First-principles data

formula	case	method	remark	result
the reaction NH2NH* → NH2* + NH* on Mo(321)	-	r2SCAN+rVV10//rev-vdW-DF2	not checked against measurements	reaction energy at infinite separation of the adsorbed species -2.96 eV
elementary step CHCCHCCCH* + * → CHCCCHCC* + H* on Ru(10-11)	-	r2SCAN+rVV10//rev-vdW-DF2	not checked against measurements	reaction energy at infinite separation of the adsorbed species -0.15 eV
amorphous SiO2 with 4.1 OH per nm²	reaction O-H* + Hf(OiPr)4 → O-Hf(OiPr)3* + iPrOH (Hf(OiPr)4 = tetraisopropoxohafnium) at a full inhibitor layer of (dimethylamino)trimethylsilane (bound by SiMe3(NMe2) + H* → SiC3H9* + C2H7N; 2.8 per nm²), less one molecule per cell,, 1.45 nm² cell	rev-vdW-DF2//r2SCAN+rVV10	not checked against measurements; one patch of a glass that a learned potential made; the slab has a lower form	ΔE, separated reactants → adsorbed products -1.17 eV; ΔE<sub>r</sub> for non-interacting reactants going to non-interacting products -0.24 eV